A neutral Sr vacancy defect in trigonal strontium digermanide (supercell of 27 atoms, under germanium-rich conditions) was studied in DFT-PBEsol, where its defect formation energy equals 1.18 eV.

Within DFT-HSE06, the (001) surface plane of tetragonal FLi₄N (I4₁/a, no. 88) (slab thickness = 4.9 Å) is found to have a computed band gap Eg of 1.51 eV.

Within DFT-PBEsol, the (001) surface of BaH2 (Pnma) (7.8 Å film) is found to have a specific surface energy of 0.51 J m⁻².

hexagonal Ag2O (P-3m1) was studied in DFT-PBE, where its electronic DOS in a window of about ±0.4 eV centered on the Fermi energy equals 0.537 states/eV per atom.

rhombohedral Br₃Cl₃Cs₂Ti (R3m, no. 160) was studied in DFT-PBEsol, where its atomic volume equals 31.6 Å^3/atom.

tetragonal GaO₈P₂Sc (P4̄, no. 81) was studied in SevenNet-l3i5 (machine-learned potential) (remark: doubtful: the cell and its end members may not have kept one structure), where its mixing energy relative to ScPO₄ and GaPO₄ in the I4̄ structure equals 12.85 meV atom⁻¹.

Within DFT-PBE, a (112̄0) surface slab of CoCu (thickness ≈ 7 Å, Ru substituted for the outermost Co) is found to have an electronic DOS in a window of about ±0.2 eV centered on the Fermi energy of 0.968 states/eV per atom, a degree of spin polarisation around EF of -39.69 % and a largest local magnetic moment (spin contribution) of 1.719 Bohr magnetons.

Within optB88-vdW, vanadium substituting for W in monoclinic zinc tungstate (P2/c, no. 13) (1-in-4 replacement) is found to have a net spin magnetic moment per cell of 0.996 Bohr magnetons and a largest local magnetic moment (spin contribution) of 0.152 Bohr magnetons.

The (010) surface plane of monoclinic Al₆As₃P₂Sb (Cm, no. 8) (slab thickness = 6.1 Å) was studied in SCAN (remark: doubtful: it includes the strain energy of another functional's geometry), where its specific surface energy equals 0.85 J m⁻².

A neutral O vacancy defect (6-fold site) in tetragonal barium calcium tungstate (I4/m, no. 87) (30-atom cell, chemical potentials of the pure elements) was studied in DFT-r2SCAN (remark: doubtful: it includes the strain energy of another functional's geometry), where its defect formation energy equals 6.45 eV.

A neutral Ir-on-Al antisite in Al2Ir (P4/mmm) (24-atom cell, Ir-rich) was studied in DFT-PBE, where its defect formation energy equals -0.07 eV.

Within DFT-PBE, F substituting for O in a sheet of CaH₂O₂ (F doping level: 12.5%) is found to have a net spin magnetic moment per cell of 1 Bohr magnetons and a largest local magnetic moment (spin contribution) of 0.378 Bohr magnetons.